## MgSn$_{3}$S$_{2}$Se$_{2}$ (space group R3m)
MACE-MPA-0 (machine-learned potential) results
formation energy: -0.61 eV/atom

## Cu2P (space group Fm-3m)
DFT-PBEsol results
density of states within about 0.4 eV of the Fermi level: 0.389 states/eV per atom